TM gives BaLa3Al8 (P3m1) a formation energy of -0.4 eV per atom.